Relaxed structures from a DFT study of a Ga vacancy near the interface of Si3N4 on the polar faces of Al0.25Ga0.75N

They can include metastable forms and reference structures, such as a clean host or a free molecule. Learned potentials proposed many of the starting structures, and made any amorphous part.

A periodic cell (Al20Ga54H21N146Si50, charge +4, net moment 1 μB), relaxed in HSE06:
291
Lattice="11.4786 0 0 -0.4415 11.4701 0 -0.3003 -0.2072 23.7841" pbc="T T T"
H 7.329 10.428 0.033
N 10.189 1.185 0.496
N 0.037 6.61 0.527
N 9.171 4.381 0.667
N 6.067 5.021 0.744
N 6.979 1.98 0.83
N 3.816 2.7 0.826
N 0.744 3.503 0.829
N 10.55 9.675 0.842
N 4.291 11.068 0.775
N 5.216 8.045 0.903
N 2.095 8.897 0.864
N 1.619 0.392 1.024
N 3.089 5.793 1
N 8.295 7.367 0.97
N 7.467 10.446 1.034
Ga 8.746 2.468 1.2
Ga 10.171 7.842 1.246
Al 0.391 1.671 1.348
Ga 1.779 7.041 1.342
Al 9.254 10.97 1.332
Ga 6.5 0.28 1.407
Ga 3.355 0.884 1.419
Ga 5.658 3.187 1.359
Ga 2.561 4.07 1.432
Ga 10.95 4.848 1.355
Ga 7.81 5.517 1.355
Al 4.758 6.262 1.421
Ga 6.938 8.671 1.465
Ga 3.87 9.334 1.485
Al 0.813 10.171 1.454
N 8.783 2.488 3.248
N 0.342 1.741 3.28
N 5.641 3.316 3.344
N 10.957 4.821 3.284
N 7.819 5.516 3.35
N 10.109 7.812 3.3
N 9.227 10.895 3.289
N 6.505 0.195 3.374
N 3.471 0.938 3.388
N 2.563 4.04 3.397
N 4.83 6.33 3.362
N 1.726 7.107 3.363
N 3.876 9.314 3.426
N 0.797 10.041 3.397
Ga 8.316 7.321 3.529
N 6.945 8.609 3.459
Ga 1.664 0.43 3.896
Ga 10.094 1.23 3.923
Ga 6.98 2.013 3.878
Ga 0.802 3.499 3.94
Ga 9.214 4.25 3.888
Al 6.063 5.041 3.927
Al 3.038 5.814 3.866
Ga -0.024 6.568 3.933
Ga 7.436 10.452 3.937
Ga 3.883 2.74 3.96
Al 5.189 8.07 3.98
Al 2.118 8.838 3.993
Ga 10.501 9.584 3.968
Ga 4.322 11.14 4.022
N 6.092 5.045 5.827
N 3.028 5.83 5.827
N 1.657 0.405 5.897
N 10.105 1.205 5.889
N 6.979 1.987 5.88
N 3.868 2.73 5.914
N 0.78 3.501 5.91
N 9.265 4.275 5.864
N 0.162 6.353 5.856
N 5.164 8.134 5.876
N 2.135 8.845 5.907
N 7.401 10.509 5.909
N 4.354 11.127 5.986
N 10.443 9.491 6.105
Al 6.497 0.285 6.528
Ga 8.758 2.444 6.506
Ga 5.613 3.221 6.524
Ga 2.566 4.042 6.509
Al 10.99 4.716 6.523
Ga 4.771 6.317 6.518
Al 1.793 7.089 6.487
Al 3.836 9.39 6.526
Ga 3.422 0.953 6.565
Ga 0.397 1.71 6.567
Ga 7.793 5.185 6.56
Ga 6.684 8.936 6.608
Ga 0.854 10.124 6.629
Ga 9.134 10.998 6.61
N 9.793 8.455 6.751
N 9.906 8.298 7.999
N 6.534 0.24 8.425
N 8.753 2.535 8.437
N 10.994 4.777 8.402
N 7.844 5.575 8.383
N 1.763 7.115 8.369
N 6.914 8.668 8.438
N 3.919 9.341 8.406
N 3.432 1.019 8.521
N 0.42 1.697 8.531
N 5.638 3.309 8.471
N 2.618 4.017 8.473
N 4.846 6.332 8.462
N 9.186 10.981 8.519
N 0.883 10.215 8.561
Ga 8.262 7.384 8.929
Ga 6.975 2.022 9.113
Al 3.91 2.768 9.119
Ga 9.217 4.312 9.064
Al 6.092 5.041 9.076
Ga 3.077 5.795 9.113
Ga 0.199 6.395 9.086
Al 5.185 8.1 9.067
Ga 7.415 10.474 9.15
Ga 4.308 11.152 9.088
Al 1.75 0.484 9.207
Ga 10.087 1.298 9.15
Ga 0.886 3.472 9.165
Ga 2.175 8.877 9.167
Ga 10.603 9.88 9.242
N 8.386 7.411 10.814
N 9.204 4.328 10.949
N 6.148 5.019 10.939
N -0.014 6.658 10.912
N 5.219 8.095 10.923
N 3.917 2.782 11.003
N 2.974 5.851 11.034
N 4.271 11.059 11.01
N 1.691 0.465 11.102
N 10.069 1.315 11.067
N 7.042 1.998 11.059
N 0.828 3.506 11.132
N 2.195 8.816 11.096
N 7.433 10.429 11.067
N 10.562 9.78 11.194
Ga 6.46 0.19 11.627
Al 8.782 2.592 11.604
Ga 10.971 4.858 11.568
Ga 7.879 5.648 11.581
Ga 4.795 6.28 11.59
Ga 10.105 7.93 11.599
Ga 6.997 8.604 11.564
Al 3.946 9.283 11.65
Ga 3.481 0.984 11.736
Al 0.358 1.712 11.684
Ga 5.677 3.241 11.671
Al 1.695 7.088 11.704
Ga 2.621 4.062 11.817
Ga 9.12 11.059 11.824
Ga 0.972 10.135 11.919
H 0.227 1.482 13.247
H 3.664 1.123 13.301
N 6.105 0.041 13.442
N 8.95 2.96 13.389
N 6.991 8.265 13.424
N 10.81 5.209 13.455
N 8.101 5.786 13.47
N 5.025 6.102 13.462
N 1.392 7.165 13.543
N 9.999 7.821 13.469
N 4.068 8.695 13.561
N 5.588 3.146 13.737
N 2.961 4.29 13.667
N 9.039 0.006 13.809
N 1.578 9.836 13.815
H -0.009 4.542 13.9
Si 9.16 4.578 13.943
H 6.555 3.402 13.962
Si 8.406 7.424 14.014
H 4.273 9.617 13.978
Si -0.209 6.851 14.127
Si 5.499 7.615 14.053
Si 4.56 4.655 14.24
H 0.462 2.646 14.322
Si 2.39 8.348 14.332
H 9.337 10.993 14.381
Si 5.632 1.363 14.497
Si 6.97 11.201 14.507
Si 8.858 1.744 14.586
N 0.559 3.408 14.998
Si 2.182 3.908 15.139
Si 0.902 10.611 15.119
N 7.286 1.396 15.165
N 1.533 0.812 15.378
N 10.677 10.655 15.528
N 9.213 4.327 15.6
N 3.384 2.746 15.705
N 8.471 7.863 15.707
N 4.673 0.479 15.776
N 10.119 1.846 15.767
N 5.699 7.658 15.753
N 6.595 10.179 15.789
N -0.387 6.792 15.864
Si 10.629 3.466 16.033
N 4.71 4.838 15.96
N 2.814 8.045 16.004
Si -0.087 0.808 16.147
Si 3.032 1.186 16.147
H 9.039 5.101 16.227
N 1.949 5.259 16.256
Si 7.042 8.592 16.303
N 1.284 10.014 16.742
Si 9.805 7.581 16.756
Si 4.379 7.929 16.753
Si 5.274 10.864 16.789
Si 4.541 3.344 16.858
H 6.434 2.07 16.957
Si 0.493 5.751 17.012
Si 3.439 5.394 17.067
Si -0.367 10.191 17.15
N 4.244 9.575 17.376
N 11.073 4.217 17.474
Si 2.511 9.163 17.451
N 5.691 2.358 17.597
H 6.804 6.041 17.696
N 2.592 1.355 17.786
N 10.298 8.909 17.792
N -0.142 0.307 17.86
N 9.398 6.426 17.941
N 6.843 0.111 18.043
N 4.056 6.704 17.956
N 7.081 8.762 18.013
N 3.495 4.004 18.068
H 2.033 0.617 18.186
N 0.596 6.747 18.442
H 8.74 2.142 18.541
Si 7.927 5.984 18.648
Si 7.368 10.352 18.744
Si 2.673 2.724 18.797
Si 10.063 3.885 18.911
Si 5.904 1.267 19.021
N 9.653 2.204 18.981
N 8.356 4.422 19.201
Si 10.561 6.511 19.231
N 2.112 8.84 19.184
Si 10.36 0.675 19.267
N 8.976 10.664 19.36
Si 10.106 9.29 19.492
Si 6.495 8.109 19.568
Si 4.268 6.272 19.675
N 4.985 -0.085 19.827
N 1.302 3.02 19.831
Si 1.603 7.26 19.78
N 10.931 4.976 19.942
N 3.814 2.278 19.979
N 5.42 4.896 20.048
N 2.558 5.853 20.125
N 7.489 6.844 20.104
N 4.89 7.916 20.128
N 6.398 2.47 20.239
N 9.882 7.769 20.181
N 6.645 9.731 20.185
Si 7.099 4.045 20.284
N 2.138 0.304 20.357
N -0.028 9.872 20.448
Si 1.714 10.05 20.424
Si 1.132 4.651 20.459
Si 4.892 3.35 20.61
Si 3.769 0.716 20.65
Si 4.779 9.716 20.657
Si 1.128 1.583 20.896
N 10.987 0.92 20.996
H -0.385 10.686 20.96
Si 8.674 7.352 21.321
H 0.145 8.213 21.349
N 0.691 7.352 21.399
N 3.133 9.868 21.53
Si 7.25 10.046 21.784
N 8.374 0.233 22.036
N 7.337 4.316 22.033
H 7.555 0.813 22.239
N 0.776 4.809 22.184
N 9.537 6.011 22.225
N 8.165 8.684 22.239
N 4.061 0.923 22.337
Si 9.807 1.229 22.342
N 4.492 3.63 22.269
N 5.526 10.117 22.279
N 1.655 2.265 22.401
N 10.096 3.008 22.386
H 5.443 6.15 22.396
Si -0.172 6.216 22.453
Si 8.952 4.383 22.66
Si 5.743 4.749 22.748
Si 4.041 10.808 22.791
Si 3.408 2.395 22.877
Si 0.361 3.326 22.877
H 1.85 8.71 23.625
H 10.222 9.486 23.601
H 7.949 7.376 23.736
H 4.932 7.902 23.666

A periodic cell (Al40Ga109H42N292Si100, charge +4, net moment 1 μB), relaxed in HSE06:
583
Lattice="11.0371 11.4701 0 -11.9201 11.4701 0 -0.3003 -0.2072 23.7841" pbc="T T T"
H -4.212 10.311 0.012
H 7.359 10.426 0.038
N 0.032 6.625 0.53
N -1.728 12.665 0.465
N 9.754 12.667 0.499
N -0.398 18.092 0.527
N -2.308 4.405 0.676
N -2.745 15.862 0.664
N 0.744 3.517 0.837
N 2.114 8.894 0.832
N -0.923 9.675 0.81
N -7.185 11.072 0.769
N 4.303 11.077 0.769
N -4.938 13.445 0.811
N 6.547 13.461 0.815
N -8.101 14.176 0.83
N 3.387 14.184 0.823
N 0.309 14.984 0.822
N -5.847 16.492 0.751
N 5.644 16.501 0.754
N -3.182 7.371 0.909
N -6.246 8.046 0.91
N 5.231 8.046 0.907
N 1.663 20.378 0.875
N -1.363 21.156 0.858
N 3.09 5.803 0.98
N -4.02 10.417 0.997
N 7.479 10.452 1.04
N -10.298 11.873 1.022
N 1.192 11.88 0.955
N 2.658 17.271 0.975
N -3.615 18.843 0.976
Ga -3.175 13.937 1.209
Ga 8.303 13.975 1.23
Ga -1.347 7.852 1.314
Al -2.237 10.958 1.294
Al -0.042 13.139 1.334
Ga -1.74 19.322 1.268
Al 0.398 1.686 1.365
Ga 2.564 4.086 1.445
Ga -0.532 4.874 1.383
Ga -3.649 5.574 1.426
Al 4.752 6.265 1.433
Ga 1.77 7.048 1.359
Al 0.826 10.183 1.401
Al 9.263 10.987 1.353
Ga -5.394 11.732 1.408
Ga 6.071 11.767 1.415
Ga -8.559 12.356 1.432
Ga 2.916 12.367 1.416
Ga -6.253 14.647 1.373
Ga 5.237 14.676 1.379
Ga 2.135 15.554 1.439
Ga -0.964 16.322 1.36
Ga -4.106 16.993 1.37
Al 4.328 17.74 1.439
Ga 1.357 18.52 1.353
Ga -4.497 8.627 1.531
Ga 6.948 8.677 1.482
Ga -7.581 9.33 1.495
Ga 3.874 9.339 1.48
Al 0.384 21.653 1.473
N -2.26 10.927 3.219
N -3.136 13.97 3.239
N 0.348 1.756 3.29
N -0.518 4.844 3.302
N -1.383 7.837 3.281
N 0.853 10.07 3.314
N 9.235 10.91 3.301
N -0.091 13.216 3.257
N 8.349 13.98 3.255
N -6.272 14.785 3.347
N 5.212 14.798 3.348
N -0.961 16.299 3.283
N -1.804 19.291 3.313
N 2.567 4.049 3.4
N -3.654 5.546 3.356
N -6.651 6.332 3.366
N 4.829 6.331 3.366
N 1.725 7.11 3.363
N -4.538 8.612 3.443
N -7.599 9.321 3.428
N 3.894 9.32 3.413
N -5.406 11.667 3.365
N 6.075 11.678 3.374
N -8.444 12.413 3.392
N 3.047 12.425 3.373
N 2.129 15.52 3.396
N -4.099 16.994 3.358
N 1.293 18.584 3.365
N 0.363 21.522 3.409
N 6.954 8.615 3.467
Ga -3.597 18.796 3.554
Ga -1.383 1.26 3.945
Ga -2.279 4.294 3.937
Al 3.024 5.826 3.892
Ga -0.941 9.637 3.912
Ga 7.442 10.467 3.95
Ga -10.251 11.917 3.919
Ga 1.24 11.905 3.889
Ga -1.824 12.689 3.913
Ga -4.934 13.469 3.894
Ga 6.55 13.503 3.905
Ga 0.37 14.965 3.938
Ga -2.702 15.718 3.897
Al -5.861 16.511 3.938
Al 2.612 17.292 3.889
Ga -0.451 18.041 3.942
Ga 0.793 3.529 3.961
Ga -0.045 6.607 3.98
Ga -3.153 7.341 3.963
Al -6.265 8.08 4.004
Al 5.19 8.073 3.986
Al 2.121 8.848 3.977
Ga -4.031 10.427 3.953
Ga -7.141 11.14 4.031
Ga 4.328 11.148 4.021
Ga -8.037 14.216 3.97
Ga 3.462 14.223 3.973
Al 5.649 16.531 3.959
Al 1.695 20.318 4.007
Ga -1.411 21.07 3.986
N -5.363 5.05 5.848
N 3.001 5.843 5.834
N -5.839 16.509 5.833
N 2.582 17.301 5.834
N -1.38 1.237 5.902
N 0.771 3.541 5.921
N -2.223 4.309 5.892
N -0.035 6.554 5.933
N -3.145 7.364 5.902
N -6.289 8.134 5.888
N 5.165 8.132 5.875
N 2.142 8.845 5.881
N -9.322 8.855 5.918
N -0.949 9.642 5.867
N -4.061 10.456 5.91
N 7.404 10.514 5.916
N -10.265 11.895 5.909
N 1.255 11.914 5.873
N -1.815 12.673 5.874
N -4.941 13.427 5.886
N 6.546 13.462 5.888
N -8.056 14.207 5.918
N 3.457 14.216 5.921
N 0.344 14.977 5.903
N -2.657 15.744 5.867
N -0.271 17.827 5.863
N -7.12 11.132 5.986
N 4.364 11.127 5.981
N -1.471 20.975 6.11
Ga -2.727 2.54 6.514
Ga 2.555 4.055 6.521
Al -0.497 4.807 6.522
Ga -3.6 5.569 6.492
Ga -6.676 6.325 6.504
Ga 4.741 6.316 6.526
Al 1.707 7.089 6.482
Ga -1.369 7.868 6.527
Ga -4.498 8.644 6.498
Al -7.565 9.371 6.528
Al 3.818 9.388 6.518
Ga 0.81 10.139 6.539
Ga -2.272 10.889 6.535
Al -5.377 11.67 6.525
Al 6.058 11.773 6.531
Ga -0.05 13.17 6.542
Ga -3.157 13.875 6.503
Ga -6.303 14.664 6.527
Ga 5.22 14.755 6.526
Ga 2.138 15.512 6.505
Al -0.928 16.183 6.519
Al 1.366 18.569 6.492
Ga 0.39 1.751 6.576
Ga 6.673 8.945 6.61
Ga -10.598 10.136 6.632
Ga 9.131 11.035 6.616
Ga -8.483 12.42 6.566
Ga 2.995 12.441 6.558
Ga -4.136 16.639 6.562
N -2.126 19.941 6.745
N -2.019 19.774 7.994
N -0.484 4.795 8.417
N -3.648 5.566 8.426
N 1.728 7.098 8.372
N -4.53 8.635 8.441
N 6.908 8.665 8.44
N -7.55 9.337 8.415
N 3.913 9.337 8.399
N -5.379 11.695 8.428
N 6.086 11.705 8.429
N -3.161 13.981 8.436
N -0.93 16.243 8.399
N -4.08 17.034 8.385
N 1.321 18.587 8.373
N 0.421 1.712 8.541
N -2.73 2.529 8.451
N 2.616 4.015 8.479
N -6.634 6.324 8.465
N 4.828 6.325 8.466
N -1.372 7.915 8.467
N 0.841 10.187 8.509
N -2.269 10.916 8.484
N 9.185 10.984 8.524
N -8.484 12.488 8.524
N 2.975 12.475 8.518
N -0.028 13.157 8.512
N -6.28 14.768 8.474
N 5.187 14.767 8.483
N 2.17 15.483 8.472
N -10.59 10.221 8.566
Ga -3.663 18.849 8.915
Ga -2.278 4.339 9.037
Ga -0.043 6.609 9.028
Ga -3.162 7.369 9.018
Al -6.241 8.1 9.036
Ga -1.392 1.317 9.143
Ga 0.846 3.537 9.146
Al -5.355 5.04 9.057
Ga 3.002 5.819 9.1
Al 5.168 8.091 9.056
Ga 2.136 8.857 9.117
Ga -4.049 10.41 9.089
Ga 7.411 10.476 9.143
Ga -7.156 11.145 9.074
Ga 4.295 11.144 9.074
Ga -1.832 12.69 9.114
Ga -4.941 13.466 9.098
Ga 6.534 13.498 9.104
Al -8.02 14.242 9.113
Al 3.465 14.226 9.105
Ga 0.441 14.922 9.145
Ga -2.705 15.756 9.052
Al -5.847 16.507 9.066
Ga 2.652 17.263 9.101
Ga -0.237 17.857 9.078
Ga -9.286 8.879 9.156
Ga -0.924 9.691 9.197
Al 1.275 11.908 9.169
Al -10.172 11.972 9.2
Ga -1.314 21.354 9.229
N -3.538 18.877 10.805
N -5.348 5.004 10.945
N -0.014 6.646 10.946
N -3.134 7.387 10.922
N -6.265 8.091 10.917
N 5.215 8.091 10.916
N -2.719 15.79 10.943
N -5.775 16.487 10.934
N -0.46 18.123 10.908
N -2.281 4.323 10.953
N 2.971 5.849 11.036
N -4.046 10.418 11.046
N -7.21 11.057 11.007
N 4.267 11.05 11.003
N -1.853 12.769 11.045
N 3.462 14.238 10.998
N -8.005 14.25 11.003
N 2.524 17.315 11.031
N -1.41 1.313 11.069
N 0.825 3.506 11.134
N -9.289 8.814 11.094
N 2.182 8.81 11.074
N 7.429 10.424 11.066
N -10.227 11.937 11.106
N 1.241 11.921 11.08
N -4.879 13.462 11.055
N 6.596 13.459 11.062
N 0.381 14.969 11.12
N -0.921 9.759 11.208
N -1.36 21.247 11.187
Ga -0.51 4.876 11.541
Ga 6.988 8.6 11.549
Ga -0.951 16.319 11.549
Al -2.697 2.6 11.594
Ga -3.614 5.63 11.594
Ga -6.683 6.279 11.571
Ga 4.78 6.273 11.573
Ga -1.379 7.903 11.611
Ga -4.488 8.6 11.572
Al -7.531 9.277 11.626
Al 3.922 9.273 11.62
Ga -5.448 11.642 11.602
Ga 6.009 11.658 11.614
Al -3.134 14.044 11.584
Ga 5.226 14.707 11.646
Ga -4.045 17.11 11.561
Ga -1.818 19.398 11.584
Al 0.358 1.725 11.672
Al 1.667 7.077 11.683
Ga 3.023 12.439 11.712
Ga -8.431 12.452 11.723
Al -0.089 13.168 11.652
Ga -6.243 14.706 11.651
Al 1.253 18.555 11.692
Ga 2.607 4.066 11.798
Ga -2.347 11.026 11.771
Ga 9.118 11.062 11.804
Ga 2.175 15.525 11.796
Ga -10.507 10.138 11.899
Ga 0.941 10.115 11.88
H 0.229 1.491 13.24
H -0.207 12.976 13.225
H -8.227 12.599 13.298
H 3.229 12.584 13.284
N -2.538 2.956 13.39
N 6.986 8.263 13.417
N -5.819 11.503 13.428
N 5.657 11.51 13.436
N -2.969 14.423 13.376
N -1.112 16.678 13.443
N -0.682 5.203 13.459
N -3.402 5.774 13.501
N -6.471 6.11 13.458
N 5.024 6.099 13.454
N 1.389 7.16 13.547
N -1.489 7.816 13.496
N -4.5 8.281 13.452
N -3.82 17.252 13.457
N 0.947 18.636 13.538
N -1.927 19.29 13.46
N -7.42 8.697 13.559
N 4.061 8.689 13.55
N 2.955 4.286 13.662
N -6.339 14.615 13.731
N 5.134 14.614 13.735
N 2.511 15.758 13.659
N -9.91 9.837 13.813
N 1.576 9.836 13.809
N -2.892 11.477 13.802
N 8.588 11.477 13.807
H -0.019 4.537 13.887
Si -2.325 4.576 13.942
H 6.104 14.872 13.948
Si -2.763 16.041 13.923
H -0.451 16.013 13.886
Si -3.083 7.417 14.015
Si 5.49 7.613 14.039
H -7.213 9.624 13.963
H 4.265 9.616 13.955
H -5.371 14.868 13.956
Si -3.52 18.89 14
Si -0.217 6.844 14.122
Si -5.987 7.618 14.051
Si -0.655 18.32 14.114
Si -7.367 16.123 14.226
Si 4.111 16.129 14.225
H 0.456 2.649 14.316
Si 2.38 8.347 14.319
H 0.014 14.123 14.307
Si 1.945 19.823 14.321
H -2.152 10.987 14.36
H 9.326 10.993 14.375
Si -4.516 11.195 14.492
Si 6.961 11.206 14.499
Si -6.297 12.827 14.47
Si 5.18 12.836 14.479
Si -3.068 13.201 14.567
Si 8.408 13.214 14.581
N 0.558 3.398 15.008
N 0.112 14.876 14.995
Si 2.177 3.911 15.131
Si -10.582 10.612 15.115
Si 0.901 10.61 15.108
N -4.645 12.865 15.15
Si 1.735 15.38 15.128
N 6.834 12.866 15.162
N -10.389 12.281 15.38
N 1.088 12.283 15.374
N -0.803 10.656 15.525
N -1.248 22.129 15.528
N -2.272 4.319 15.604
N -2.711 15.801 15.585
N 5.693 7.662 15.744
N -3.016 7.859 15.716
N -8.543 14.22 15.705
N 2.933 14.219 15.703
N -3.454 19.334 15.698
N -1.368 1.845 15.768
N -5.791 7.659 15.756
N -4.89 10.183 15.787
N 6.591 10.183 15.784
N -7.253 11.951 15.77
N 4.225 11.953 15.772
N -1.81 13.317 15.759
N -0.388 6.79 15.869
N -0.835 18.267 15.855
Si -0.854 3.466 16.032
N 2.811 8.049 16.002
N -8.673 8.051 16.002
Si -1.3 14.937 16.021
N -7.215 16.311 15.952
N 4.258 16.312 15.951
Si -0.091 0.814 16.142
Si -0.534 12.281 16.136
Si -8.891 12.66 16.144
Si 2.585 12.658 16.142
H -2.442 5.101 16.221
H -2.88 16.582 16.203
N 1.501 16.731 16.25
N 1.947 5.26 16.254
Si -4.444 8.594 16.295
Si 7.036 8.596 16.292
Si -7.107 7.935 16.749
Si 4.375 7.934 16.743
N -10.201 10.02 16.743
N 1.285 10.023 16.741
Si -2.119 19.057 16.747
Si -1.675 7.583 16.752
Si -6.208 10.87 16.78
Si 5.27 10.87 16.781
Si -7.385 14.82 16.849
Si 4.092 14.821 16.847
H -5.499 13.536 16.939
H 5.981 13.541 16.941
Si 0.49 5.754 17.01
Si 0.045 17.226 17.003
Si 3.438 5.4 17.059
Si -0.367 10.198 17.146
Si 2.992 16.87 17.058
Si -0.813 21.671 17.149
Si -8.972 9.168 17.446
Si 2.509 9.165 17.445
N -7.241 9.582 17.373
N 4.243 9.579 17.373
N -0.406 4.217 17.473
N -0.857 15.692 17.463
N -6.232 13.835 17.587
N 5.245 13.835 17.586
H -4.671 6.052 17.697
H -5.117 17.52 17.693
N -1.179 8.915 17.788
N -9.331 12.833 17.786
N 2.149 12.831 17.785
N -1.628 20.386 17.787
N -0.146 0.314 17.861
N -2.078 6.43 17.943
N -0.586 11.785 17.855
N -2.525 17.904 17.936
N 4.057 6.708 17.95
N -4.402 8.772 18.007
N 7.08 8.769 18.005
N -5.08 11.593 18.034
N 6.4 11.591 18.036
N 3.603 18.18 17.952
N 3.495 4.012 18.064
N 3.049 15.481 18.06
H -9.889 12.096 18.188
H 1.588 12.095 18.184
N 0.601 6.749 18.442
N 0.152 18.224 18.434
H -3.181 13.617 18.533
H 8.299 13.618 18.536
Si -3.55 5.995 18.65
Si -3.995 17.463 18.645
Si -4.114 10.363 18.732
Si 7.366 10.362 18.736
Si -9.25 14.205 18.797
Si 2.232 14.202 18.794
Si -1.417 3.893 18.909
Si -1.86 15.362 18.903
N -1.828 2.211 18.981
Si -6.019 12.748 19.012
Si 5.461 12.751 19.014
N -2.269 13.682 18.973
N -3.123 4.431 19.2
Si -0.913 6.515 19.229
N -9.373 8.848 19.18
N 2.111 8.847 19.182
N -3.567 15.901 19.198
Si -1.36 17.989 19.224
Si -1.118 0.685 19.273
Si -1.559 12.154 19.266
N -2.504 10.674 19.35
N 8.974 10.673 19.357
Si -1.372 9.298 19.486
Si -1.816 20.769 19.487
Si -4.981 8.125 19.567
Si 6.495 8.12 19.564
Si 4.265 6.281 19.671
Si 3.829 17.752 19.671
N 1.3 3.03 19.831
Si 1.6 7.267 19.786
N -6.943 11.403 19.814
N 4.543 11.4 19.818
N 0.859 14.502 19.822
Si 1.159 18.738 19.775
N -0.548 4.981 19.938
N -0.991 16.454 19.931
N -8.111 13.762 19.98
N 3.376 13.762 19.976
N -6.502 16.377 20.041
N 4.979 16.378 20.03
N 2.56 5.863 20.127
N -3.985 6.861 20.101
N -6.588 7.927 20.12
N 4.89 7.926 20.122
N 2.115 17.332 20.119
N -4.431 18.326 20.098
N -1.585 7.776 20.171
N 6.645 9.743 20.177
N -4.843 9.753 20.171
N -5.527 13.954 20.23
N 5.957 13.954 20.23
N -2.039 19.247 20.173
Si -4.375 4.056 20.29
Si -4.824 15.525 20.284
N -0.027 9.888 20.438
Si -9.764 10.061 20.421
Si 1.715 10.062 20.419
N -9.787 11.787 20.357
N 1.699 11.787 20.354
N -0.472 21.354 20.441
Si 1.125 4.66 20.467
Si 0.689 16.131 20.456
Si -6.697 9.736 20.65
Si 3.33 12.201 20.649
Si -7.031 14.832 20.61
Si 4.453 14.837 20.609
Si 4.779 9.732 20.652
Si -8.154 12.199 20.65
Si 1.124 1.596 20.903
Si 0.688 13.066 20.895
N -0.494 0.93 21.001
H -0.385 10.698 20.956
N -0.931 12.405 20.99
H -0.828 22.17 20.952
Si -2.792 7.374 21.317
Si -3.244 18.833 21.319
H -0.297 19.694 21.342
N 0.694 7.361 21.402
H 0.146 8.219 21.35
N 0.247 18.833 21.392
N -8.344 9.884 21.52
N 3.137 9.883 21.521
Si -4.219 10.085 21.766
Si 7.251 10.063 21.779
N -4.137 4.324 22.032
N -3.549 11.743 22.008
N 7.935 11.716 22.042
N -4.58 15.794 22.031
N 0.77 4.821 22.186
N -1.939 6.025 22.213
N -3.282 8.738 22.183
N 8.168 8.7 22.224
N 0.333 16.295 22.176
N -2.381 17.494 22.22
N -5.951 10.144 22.258
N 5.527 10.132 22.267
H -4.362 12.306 22.275
H 7.121 12.283 22.297
N -7.861 12.405 22.333
N 3.625 12.407 22.331
Si -2.111 12.717 22.349
N -7.425 15.108 22.268
N 4.061 15.114 22.265
Si -1.67 1.244 22.367
N 1.655 2.281 22.404
N -1.38 3.021 22.391
H -6.024 6.148 22.39
H 5.45 6.148 22.397
N 1.224 13.76 22.389
N -1.815 14.498 22.374
Si -0.174 6.233 22.481
Si -0.611 17.701 22.462
Si -2.528 4.403 22.681
Si -2.964 15.863 22.663
Si -7.433 10.821 22.795
Si 4.046 10.823 22.794
Si -6.173 16.219 22.763
Si 5.316 16.226 22.777
Si 0.358 3.341 22.892
Si -8.512 13.874 22.886
Si 2.978 13.881 22.881
Si -0.073 14.811 22.877
H 1.883 8.674 23.595
H -1.276 9.445 23.572
H 1.416 20.195 23.637
H -1.687 20.968 23.618
H -3.536 7.334 23.684
H -6.517 7.898 23.675
H 4.951 7.895 23.67
H -3.961 18.839 23.744
